Calculated properties

clean (100) surface of TiN, (1,3-cyclohexadiene)(p-cymene)ruthenium adsorbed on a full inhibitor layer of acetylacetone (enol) (bound by Hacac → C5H7O2* + ½ H2; 3.4 per nm²), less one molecule per cell,, lateral cell area: 1.78 nm² | optB88-vdW//r²SCAN+rVV10 (remark: not checked against measurements; its electronic state is in doubt) | molecular adsorption energy (negative if bound) -0.84 eV